DFT results

CsMnF5 [Pnma] by HSE06 → spin-alignment-induced bandgap narrowing in HSE06 0.50 eV, FM-state bandgap (HSE06) 4.43 eV
SrCaMnAlO5 [Cm] by HSE06 → spin-alignment-induced bandgap narrowing in HSE06 1.93 eV, FM-state bandgap (HSE06) 0.95 eV